{"formula": "amorphous InGaZnO4", "case": "Ga atom (bonded to 5 O; 2.10 Å from the defect) at an O vacancy (charge +2; the missing O was bonded to 3 In and 1 Ga; nearest metals Ga at 2.1 Å, In at 2.3 Å, In at 2.4 Å, In at 2.5 Å and Zn at 3.1 Å)", "xc": "HSE06 on r2SCAN geometries", "remark": "such values missed their lab check; a learned potential made the glass; includes a lasting rearrangement of the glass", "nuclear quadrupole coupling constant C_Q of ⁷¹Ga [MHz]": 23.7}